Calculated properties

formula & space group & functional & result \\
\hline
rhombohedral MgIr₃Si₇ & #167 & r2SCAN meta-GGA & iridium 5d density of states at the Fermi energy per eV per iridium atom 0.17; silicon 3p density of states at the Fermi energy per eV per silicon atom 0.22 \\
cubic In₂Sn & #225 & r2SCAN meta-GGA & indium 5s density of states at the Fermi energy per eV per indium atom 0.076; indium 5p density of states at the Fermi energy per eV per indium atom 0.14; tin 5s density of states at the Fermi energy per eV per tin atom 0.069; tin 5p density of states at the Fermi energy per eV per tin atom 0.13 \\
tetragonal VRu₂Be & #123 & r2SCAN meta-GGA & vanadium 3d density of states at the Fermi energy per eV per vanadium atom 0.32; ruthenium 4d density of states at the Fermi energy per eV per ruthenium atom 0.63 \\
orthorhombic Ba₅Sr & #65 & r2SCAN meta-GGA & barium 5d density of states at the Fermi energy per eV per barium atom 0.86; strontium 4d density of states at the Fermi energy per eV per strontium atom 0.59 \\